Calculated properties

V$_{8}$CuO$_{20}$ in P2/m, double counting: following, bands: pbesol, kelvin: 600 by PBEsol+DMFT at 600 K, paramagnetic -> DMFT gap in the paramagnetic phase 0.0 eV, DMFT mass enhancement 1.43, Sommerfeld coefficient γ per formula unit from DMFT 34.7 mJ/(mol K²), largest PM-state long-lived site magnetic moment along one axis calculated with DMFT 0.42 μB, maximum instantaneous local moment along a single axis (DMFT) 1.55 μB
Cu$_{2}$Fe$_{2}$Mg$_{2}$SrP$_{4}$ in I4mm by GGA-PBEsol -> calculated density 4.93 g/cm^3, formation energy ΔE$_{cp}$ relative to the most competing phases 72 meV per atom, DOS(E$_{F}$) 0.32 per eV per atom
CoYGe in Pnma by r²SCAN -> modulus of rigidity (G) 66 GPa, Young's modulus 160 GPa
Li3Nd3Sb4 in I-43d by HSE (remark: 4f levels left out) -> calculated band gap 0.5 eV
CoTcO3 in R-3 by r²SCAN+U -> largest atomic magnetic moment 2.52 μB, saturation magnetisation μ_0M_s 0.00 T, energy gain of the FM state over the most stable alternative spin configuration -135 meV per magnetic atom
PbSr$_{3}$Se$_{4}$ in Pm$\bar{3}$m by HSE -> calculated minimum direct band gap 1.79 eV, calculated fundamental gap including spin–orbit effects 0.64 eV
Cd$_{4}$Hg$_{2}$Tl$_{2}$Te$_{7}$ in P4$_{2}$nm by r²SCAN+rVV10 -> modulus of rigidity (G) 7 GPa, Young's modulus 20 GPa
Mg$_{3}$LaN$_{3}$ in Pnma, non-spin-polarized by r²SCAN -> formation energy per atom -1.0 eV atom⁻¹